First-principles data

Compound; Symmetry; System; Method; Remark; Result
Y4CoGa12; Im-3m; -; r2SCAN; -; cell volume per atom 18.2 Å³/atom
PaRb2Br4Cl2; C2/m, monoclinic; -; r2SCAN+rVV10 shifted to the HSE06 gap; -; "refractive index extrapolated to infinite wavelength 1.72; clamped-ion dielectric permittivity ε(∞) 2.96; optical constant n at 589 nm 1.75; long-wavelength Δn 0.032; optical birefringence at 589 nm 0.036; V-number 42"
AlZn2Cr; P4/mmm, tetragonal; -; r2SCAN; -; maximum integrated spin magnetization within an atomic sphere 3.04 Bohr magnetons
Rh7HfAs2; I4/mmm, tetragonal; -; r2SCAN; -; "principal EFG component Vzz at the Hf site -2.76 ×10²¹ V/m²; EFG asymmetry (Hf) 0.00; Hf quadrupolar coupling magnitude 225 MHz; maximum hafnium nuclear quadrupole resonance (NQR) frequency 48.2 MHz; principal EFG component Vzz at the As site 2.60 ×10²¹ V/m²; EFG asymmetry (As) 0.00"
Bi6La5Sr; C2/m, monoclinic; -; r2SCAN+rVV10; -; "average volume of strontium atoms by Bader partitioning 21.1 Å³; average volume of lanthanum atoms by Bader partitioning 25.4 Å³; average volume of bismuth atoms by Bader partitioning 48.9 Å³"
Zr2MgY; P4mm, tetragonal; -; r2SCAN; -; calculated band gap 0.00 eV
Y2NICl2; C2/m; -; r2SCAN+rVV10; -; "Y 4d orbital occupancy per atom 1.6; normalized first moment of the occupied Y 4d projected density of states about the VBM -2.51 eV; N 2p orbital occupancy per atom 4.1; normalized first moment of the occupied N 2p projected density of states about the VBM -1.02 eV; I 5p orbital occupancy per atom 5.3; normalized first moment of the occupied I 5p projected density of states about the VBM -1.76 eV"
Y5ScAl4; P4/mmm; -; r2SCAN; metallic, and in good metals electrons carry most of the heat; "K/G 1.60; longitudinal elastic wave velocity (vl) 5.28 km/s; shear wave velocity 3.08 km/s; average speed of sound 3.42 km/s; θD 350 K; lower limit of lattice thermal conductivity 0.75 W/(m·K)"
Al2BaP2; P21/c, monoclinic; -; r2SCAN; -; "K/G 1.56; longitudinal elastic wave velocity (vl) 5.14 km/s; shear wave velocity 3.02 km/s; average speed of sound 3.35 km/s; θD 344 K; lower limit of lattice thermal conductivity 0.74 W/(m·K)"
InZnEr; P63/mmc, hexagonal; -; r2SCAN; -; "spectral width of the hyperbolic regime 0.00 eV; average interband ε₂ between 800 and 2500 nm 27"
Rb4P2S6; P21/c; -; HSE06; -; "calculated Eg (direct) 4.10 eV; calculated fundamental gap including spin–orbit effects 4.05 eV"
AuPt3La4; Pmm2, orthorhombic; -; r2SCAN; -; "imaginary dielectric function ε2 (interband only) at 3 eV 12; imaginary dielectric function ε2 (interband only) at 5 eV 8.2"
Ga7MgCa2; P-4m2, tetragonal; -; r2SCAN; -; "imaginary dielectric function ε2 (interband only) at 3 eV 21; imaginary dielectric function ε2 (interband only) at 5 eV 5.5"
Co2NiO4; P4122, tetragonal; -; r2SCAN+U; -; "Co–O nearest-neighbor distance 1.91 Å; Ni–O nearest-neighbor distance 1.97 Å"
CsMnZr6I14; Cmce; -; r2SCAN+rVV10; -; "I 5p orbital occupancy per atom 5.3; normalized first moment of the occupied I 5p projected density of states about the VBM -2.99 eV"
CoCrBaP2; I-4m2, tetragonal; -; r2SCAN; -; magnetic moment per atom 0.22 μ_B/atom
ScY3; Pmm2, orthorhombic; -; r2SCAN; -; "principal EFG component Vzz at the Sc site 0.08 ×10²¹ V/m²; EFG asymmetry (Sc) 0.15; Sc quadrupolar coupling magnitude 0.418 MHz; maximum scandium nuclear quadrupole resonance (NQR) frequency 0.089 MHz"
LaPdAl; Pbcm; -; r2SCAN; -; "plasma energy 2.93 eV; RMS Fermi velocity 3.08 ×10⁵ m/s; ρλ 19.2 ×10⁻¹⁶ Ω m²; min. plasma freq. 2.52 eV; largest principal value of ωp 3.34 eV; ρ0λ along the best axis 15.1 ×10⁻¹⁶ Ω m²"
Co3ScGeC; P6/mmm, hexagonal; -; r2SCAN; -; heat of formation -0.29 eV/atom
RuScYSi2; I-4m2, tetragonal; -; r2SCAN; -; DOS at EF 0.40 per eV per atom
C10H16FeN6O2; Cc, monoclinic; -; r2SCAN+rVV10 shifted to the HSE06 gap; -; "direct absorption edge (α = 1 μm⁻¹) 3.55 eV; calculated offset of the absorption onset above the band gap 0.00 eV; direct absorption edge (α = 10 μm⁻¹) 3.63 eV; α_dir(589 nm) 0.00 per μm; photovoltaic efficiency limit of a 0.5 μm film from direct optical transitions 1.1 %"
NaPbAuS2; P2/c; -; HSE06; -; calculated band gap 1.41 eV
SnICl; Pnma, orthorhombic; tin-119 Mössbauer spectra; r2SCAN+rVV10; -; "Sn Mössbauer isomer shift with respect to CaSnO3 or SnO2 3.90 mm/s; tin quadrupole splitting Δ 0.64 mm/s; principal EFG component Vzz at the Sn site -7.29 ×10²¹ V/m²; EFG asymmetry (Sn) 0.64"
ZnPd2Hf; Fm-3m, cubic; -; r2SCAN; -; "elastic stiffness constant C11 186 GPa; elastic stiffness constant C12 155 GPa; elastic stiffness constant C44 57.1 GPa"
La2Ge3; Immm; -; r2SCAN; -; "plasma energy 2.74 eV; RMS Fermi velocity 4.73 ×10⁵ m/s; ρλ 33.7 ×10⁻¹⁶ Ω m²; min. plasma freq. 2.25 eV; largest principal value of ωp 3.35 eV; ρ0λ along the best axis 23.9 ×10⁻¹⁶ Ω m²"
Sn3Mg6Ca2; P-62m, hexagonal; -; r2SCAN; -; "imaginary dielectric function ε2 (interband only) at 0.5 eV 28; imaginary dielectric function ε2 (interband only) at 0.75 eV 24; imaginary dielectric function ε2 (interband only) at 1 eV 10; imaginary dielectric function ε2 (interband only) at 1.25 eV 14; imaginary dielectric function ε2 (interband only) at 1.5 eV 25; imaginary dielectric function ε2 (interband only) at 2 eV 26"
ZrNi2Al3; P6/mmm; -; r2SCAN; -; "Zr 4d PDOS at EF (states/eV/Zr atom) 0.64; Ni 3d PDOS at EF (states/eV/Ni atom) 0.42; Al 3p PDOS at EF (states/eV/Al atom) 0.22"
Y2Sc3Cu2; C2/m; -; r2SCAN; -; "Y 4d orbital occupancy per atom 2.3; occupied Y 4d band centre relative to EF -1.19 eV; Sc 3d orbital occupancy per atom 1.8; occupied Sc 3d band centre relative to EF -1.22 eV; Cu 3d orbital occupancy per atom 9.7; occupied Cu 3d band centre relative to EF -3.42 eV"
Co3HfSc2; P4/mmm, tetragonal; -; r2SCAN; -; "principal EFG component Vzz at the Sc site -0.31 ×10²¹ V/m²; EFG asymmetry (Sc) 0.00; Sc quadrupolar coupling magnitude 1.67 MHz; maximum scandium nuclear quadrupole resonance (NQR) frequency 0.359 MHz; principal EFG component Vzz at the Hf site 3.90 ×10²¹ V/m²; EFG asymmetry (Hf) 0.00"
ScYP2; P4/mmm, tetragonal; -; r2SCAN; -; cell volume per atom 21.0 Å³/atom
C40H32N2O2; C2, monoclinic; -; r2SCAN+rVV10; -; "principal EFG component Vzz at the O site 14.5 ×10²¹ V/m²; EFG asymmetry (O) 0.60; O quadrupolar coupling magnitude 8.96 MHz; maximum oxygen nuclear quadrupole resonance (NQR) frequency 2.53 MHz; principal EFG component Vzz at the N site -7.68 ×10²¹ V/m²; EFG asymmetry (N) 0.06"
downeyite (SeO2); -; -; r2SCAN+rVV10; -; bulk modulus B 31 GPa